First-principles data

At the DFT (r2SCAN) level, Pd on Ta's site in amorphous Ta50N32O18 (mean over sites) (remark: not checked against measurements; a learned potential made the glass) shows a substitution energy (against bulk Pd and bulk Ta) of 0.95 eV.
At the hybrid DFT (HSE06) level, a La–Li defect pair (La_Hf–Liᵢ) in monoclinic hafnium oxide (charge +2, spin 1, about C1 symmetry, nucleus: Li with 5 O at 1.80 to 2.26 Å and 3 Hf at 2.51 to 2.78 Å, part of the defect, 2.03 Å from the atom with the most spin) shows a net p spin on the atom (in its PAW sphere) of -0.001 electrons.
At the optB88-vdW//rev-vdW-DF2 level, the CH₂OH adsorbate on Rh(211) precovered with ethylcyclopentadienyl at an areal density of 1.7 nm⁻² (A = 1.78 nm²) (remark: the same calculation in rev-vdW-DF2 missed its lab check on clean surfaces) shows a formation energy (against CH4(g), H2O(g) and H2(g)) of 0.60 eV.
According to DFT (r2SCAN), H in an interstitial position (Hᵢ) in zinc selenide (ZnSe) (overall spin moment 1 μB when the defect charge is 0, 0 μB when it is -1) (remark: one charge is never the lowest (negative U); such values missed their lab check) has a relaxation energy (charge -1, from the geometry of charge 0) of 0.99 eV.